DFT results

Ba4ZrTi3O12 in R3m was studied in HSE06, where its calculated band gap Eg equals 4.24 eV.

Measurements on CdSe (hexagonal, P63mc) find a formation enthalpy of -136 kJ/mol. Within r²SCAN+rVV10, zinc blende CdSe is found to have a formation energy from the elements of -0.73 eV/atom.

Within r²SCAN+rVV10, the (211) face of ZnSnBi2 in I-42d is found to have a surface energy per unit area of 0.51 J/m2.

LaNiSn in Pnma was studied in PBEsol, where its formation energy from the elements equals -0.65 eV/atom.